Crystal  Symmetry  Case  Method  Result
(110)-oriented tetragonal ordered TiIn0.5Ga0.5 surface  P4/mmm  t_film = 8.1 Å  DFT-LDA  theoretical bandgap energy 0.00 eV
rhombohedral Cs5CuBi2  R-3m  -  DFT (r2SCAN)  average electron effective mass 0.19 m0
(010)-oriented monoclinic Mg2PtAg3O6 surface  C2/m  t_film = 13.8 Å  DFT (r2SCAN)  DOS near E_F (about ±0.2 eV) 0.547 states/eV per atom
orthorhombic CuRh2Sn2  Pmma  neutral Sn(i) defect, relative to the pure elements, supercell of 30 atoms  DFT (PBEsol)  formation enthalpy 0.54 eV